Crystal  Space group  Method  Calculated band gap [eV]
tetragonal ScWMo2  P4/nmm  PBEsol  0.00
monoclinic Cs4Li4Cu2Ga2Se5S3  C2  HSEsol  2.77